DFT results

[WC] MnFeCo2 (I-4m2), on the lattice of MnFePt2: net magnetic moment μ = 0.66 μB per atom
[DFT (PBEsol)] ordered Mg0.5Zn0.5O (R-3m), +2.4% shear, axes [11-20] and [1-100]: average electron effective mass = 0.26 m_0